Computed values

Calculations on heavily doped AlP (F-43m) with 3.12% substitution of P by Ge ([Ge] = 7.6×10²⁰ cm⁻³) (neutral dopants in a periodic supercell, lattice constants fixed at the undoped r2SCAN values, -43m site symmetry, without SOC) with LAK on r2SCAN geometries (remark: not checked against measurements; another form is close in energy, and other methods may prefer it; its carriers are neither clearly free nor bound; the valence band edge is ill-defined) yield a calculated centroid of the minority-spin Ge p-derived in-gap level, measured from the valence band maximum of 0.30 eV, a calculated minority-spin Ge p gap-level bottom above the VBM of 0.09 eV, a calculated maximum energy of the minority-spin Ge p-derived gap states above the VBM of 0.46 eV, a fractional occupation of the minority-spin Ge p level within the gap of 69 % and a fraction on the germanium atom of the minority-spin Ge p level in the gap of 32 %.